Al3BP3As [Pmm2] | PET-OMat-S (machine-learned potential) | ΔE_f -0.38 eV per atom
C7Ge4Si [P3m1] | GFN1-xTB (tight binding) (remark: without LO-TO splitting) | ω_max(Γ) 1191 cm⁻¹